First-principles data

compound  case  method  remark  result
reaction Mo((CH3)3CN)2(CH3NCH2)(N(CH3)2)* → Mo((CH3)3CN)2(N(CH3)2)* + CH3NCH2* on Mo/N-terminated β-Mo2N(001)  -  rev-vdW-DF2  this method missed its lab check; the program warned about an electronic state; no saddle, and the path may rise further  energy of the proposed path's top above the adsorbed reactant 0.16 eV
the reaction RuO2* → RuO* + O* on Ru(0001) precovered with 15.7 Si per nm²  1.02 nm² cell  RPBE//rev-vdW-DF2  the layer is metastable; no saddle was found on the path  energy of the proposed path's top above the adsorbed reactant 0.14 eV; energy of the proposed path's top above the separately adsorbed products 0.49 eV; energy of the proposed path's top relative to the gas-phase reactant -4.94 eV
the reaction SiH2Cl2* → SiHCl2* + H* on Si-terminated C54-TiSi2(111)  -  rev-vdW-DF2  this method missed its lab check; no saddle, as the path falls straight to the products; the top lies below the separated reactants or products  energy of the proposed path's top above the adsorbed reactant -0.06 eV; energy of the proposed path's top relative to the gas-phase reactant -0.53 eV
the reaction cyclo[CH(SiH2)CHCHCHCH]* → (Cp)* + SiH2* on Si-terminated tetragonal MoSi2(112)  -  optB88-vdW//rev-vdW-DF2  the same calculation in rev-vdW-DF2 missed its lab check; the surface itself rearranges; no saddle, as the path falls straight to the products  energy of the proposed path's top above the adsorbed reactant 0.95 eV
reaction SiClN(C(CH3)(NCH3))(CH3)* → Me-amd* + SiCl* on Sc/Si-terminated ScSi(010) (axes c < a < b)  Me-amd: N,N'-dimethylacetamidinate  rev-vdW-DF2  this method missed its lab check; the program warned about an electronic state; the barrier may be far too high, as the path may not begin at the reactant's lowest pose; no saddle was found on the path; further bonds break past the saddle  energy of the proposed path's top above the adsorbed reactant 0.70 eV
reaction Ni(acac)2* → Ni(acac)* + acac* on Al/Ni-terminated NiAl(110)  acac: acetylacetonate  optB88-vdW//rev-vdW-DF2  the same calculation in rev-vdW-DF2 missed its lab check; no saddle was found on the path  energy of the proposed path's top above the adsorbed reactant 0.24 eV; energy of the proposed path's top relative to the gas-phase reactant -1.79 eV
dissociation of adsorbed Co(CO) into Co* and CO* on Co/Si-terminated CoSi(100)  -  RPBE//rev-vdW-DF2  no saddle, as the path falls straight to the products  energy of the proposed path's top above the adsorbed reactant 0.46 eV
CH$_{3}$CHCH* → CH$_{3}$CCH* + H* on Mo(321)  -  optB88-vdW//rev-vdW-DF2  the same calculation in rev-vdW-DF2 missed its lab check; no saddle was found on the path  energy of the proposed path's top above the adsorbed reactant 0.10 eV
Al(CH$_{3}$CH(CH$_{2}$)CH$_{3}$)2Cl* dissociation to Al(CH$_{3}$CH(CH$_{2}$)CH$_{3}$)Cl* + CH$_{3}$CH(CH$_{2}$)CH$_{3}$* on the Al/Co termination of CoAl(110)  -  r2SCAN+rVV10//rev-vdW-DF2  the same calculation in rev-vdW-DF2 missed its lab check; no saddle, as the path falls straight to the products; the slab's lower magnetic state isn't used  energy of the proposed path's top above the adsorbed reactant 0.01 eV; energy of the proposed path's top relative to the gas-phase reactant -2.31 eV
decomposition of the PO adsorbate to O and P adatoms on mixed Ni/Si-terminated NiSi(111)  -  RPBE//rev-vdW-DF2  no saddle, as the path falls straight to the products  energy of the proposed path's top above the adsorbed reactant 0.43 eV
C2* → 2 C* on the Pt(111) surface  -  optB88-vdW//rev-vdW-DF2  the same calculation in rev-vdW-DF2 missed its lab check; no saddle, as the path falls straight to the products  energy of the proposed path's top above the adsorbed reactant 0.19 eV
splitting of Al(C$_{2}$H$_{5}$)F$_{2}$* into AlF$_{2}$* and C$_{2}$H$_{5}$* on Al-terminated γ-TiAl(110)  -  r2SCAN+rVV10//rev-vdW-DF2  the same calculation in rev-vdW-DF2 missed its lab check; no saddle was found on the path; the slab's lower magnetic state isn't used; the top lies below the separated reactants or products  energy of the proposed path's top above the adsorbed reactant 0.61 eV; energy of the proposed path's top relative to the gas-phase reactant -1.65 eV